Formula, Space group, Functional, Result
Na2Ba4Ru2O11, Amm2, r2SCAN meta-GGA, "electron density-of-states effective mass 5.3 mₑ; effective conduction band density of states (300 K) 3.1e+20 cm^-3; energy separation to the next conduction band of the same spin 0.60 eV; hole effective mass 6.3 mₑ; m*_DOS,h 8.4 mₑ; effective DOS Nv (T = 300 K) 6.1e+20 cm^-3"
Ba2MgAgAu, P4/nmm, r2SCAN meta-GGA, Fermi-level DOS projected onto Ba 5d orbitals (per eV per Ba atom) 0.89; Fermi-level DOS projected onto Ag 4d orbitals (per eV per Ag atom) 0.029; Fermi-level DOS projected onto Au 5d orbitals (per eV per Au atom) 0.022